ordered In0.5Ga0.5As0.375Sb0.625 [#25], neutral arsenic monovacancy (site 2 of 3), 32-atom cell, from the pure elements by HSE (remark: doubtful: it includes the strain energy of another functional's geometry) → formation energy 2.96 eV
AlCuPdY3Mg3 [#143], neutral antisite aluminum on the magnesium sublattice, 27-atom cell, from the pure elements by GGA-PBEsol → formation energy -0.70 eV
Ga4CuPd3Y2 [#115], neutral palladium monovacancy (4-fold site), 30-atom cell, from the pure elements by GGA-PBEsol → formation energy 1.45 eV
Mg2BeCdS4 [R3m], neutral Be vacancy (site 1 of 2), 64-atom cell, from the pure elements by r2SCAN+rVV10 (remark: doubtful: it includes the strain energy of another functional's geometry) → formation energy 4.11 eV